Computed values

1. GeH3Cl in Cmc21: r2SCAN+rVV10 shear modulus 4.2 GPa, Young's modulus 10.8 GPa, Poisson ratio 0.30, density 2.37 g/cm³, hydrostatic bulk modulus 8.8 GPa, universal anisotropy index 0.64
2. hexagonal Ti-Ni-Al compound Ti$_3$Ni$_2$Al$_3$ in No. 189: r²SCAN states at the Fermi level 0.73 per eV per atom
3. rhombohedral SrBi$_2$Se$_4$ (strontium bismuth selenide) in No. 166: r2SCAN+rVV10 shifted to the HSE06 gap refractive index at long wavelengths 3.27, electronic permittivity 10.7, refractive index at 589 nm 4.05, birefringence at long wavelengths 0.222, birefringence at 589 nm 0.567, onset of direct absorption at 1 per μm 1.70 eV
4. tetragonal Mg-W-Pt compound Mg$_2$WPt$_9$ in No. 123: r²SCAN nearest neighbours (Mg–Pt) 2.74 Å, nearest neighbours (Pt–Pt) 2.74 Å, nearest neighbours (W–Pt) 2.74 Å
5. cubic Sr-Mg-Al compound SrMg$_{16}$Al$_{12}$ in No. 217: r²SCAN formation energy -0.04 eV/atom
6. tetragonal Ca-La-Sc compound CaLa$_{14}$Sc in No. 123: r²SCAN formation energy 0.01 eV/atom
7. tetragonal Ir-Pt-Ga compound Ir$_4$PtGa$_5$ in No. 123: r²SCAN mean Bader charge (Ir) -0.89 e, mean Bader charge (Pt) -0.76 e, mean Bader charge (Ga) 0.86 e
8. triclinic BaAgCr$_2$O$_8$ (barium silver chromium oxide) in No. 2: HSE calculated band gap 1.89 eV
9. LiTlNpBr5 in C2/c: r2SCAN+U formation energy -1.64 eV/atom
10. orthorhombic Ag$_2$AlF$_5$ (silver aluminum fluoride) in No. 63: r²SCAN electron density of states mass 0.55 m_e, effective density of conduction states at 300 K 1e+19 per cm³, distance to the next conduction band 2.46 eV, hole mass 17 m_e, hole density of states mass 23 m_e, effective density of valence states at 300 K 2.7e+21 per cm³
11. Li2AlBr5 in Pnnm: r2SCAN+rVV10 nearest neighbours (Al–Br) 2.30 Å, nearest neighbours (Li–Br) 2.40 Å
12. RhPtGaAl in P4mm: r²SCAN (remark: elastically unstable) elastic constant (C11) 209 GPa, elastic constant (C12) 253 GPa, elastic constant (C13) 144 GPa, elastic constant (C33) 363 GPa, elastic constant (C44) 81.0 GPa, elastic constant (C66) 90.1 GPa
13. monoclinic KNaIn$_2$Br$_4$ (potassium sodium indium bromide) in No. 10: r2SCAN+rVV10 field gradient Vzz (K) -0.47 ×10²¹ V/m², field gradient's asymmetry (K) 0.45, quadrupole coupling size (K) 0.687 MHz, highest NQR line (K) 0.355 MHz, field gradient Vzz (Na) 0.107 ×10²¹ V/m², field gradient's asymmetry (Na) 0.11
14. U2Co3Si5 in Ibam: r²SCAN sizes of spin moments (with spin-orbit coupling, U) 1.63 μB
15. tetragonal Co$_4$Y$_3$B$_4$C$_3$ in No. 139: r²SCAN colour CIELAB (L*) 77, colour CIELAB (a*) 1, colour CIELAB (b*) 2, colour CIELAB (C*) 2
16. hetaerolite (zinc manganese oxide): r2SCAN+U field gradient Vzz (Zn) -1.15 ×10²¹ V/m², field gradient's asymmetry (Zn) 0.31, quadrupole coupling size (Zn) 3.40 MHz, highest NQR line (Zn) 1.00 MHz, field gradient Vzz (Mn) 1.72 ×10²¹ V/m², field gradient's asymmetry (Mn) 0.34